Computed values

compound & symmetry & method & remark & result \\
\hline
CsCl-type ruthenium monosilicide & - & DFT (LDA) & doubtful: it includes the strain energy of another functional's geometry & relative energy E_rel (reference: P4/nmm structure) -191.3 meV atom⁻¹ \\
Co3PdNi2 & P2/m, #10 & r2SCAN+rVV10 & - & E_f 0.03 eV atom⁻¹ \\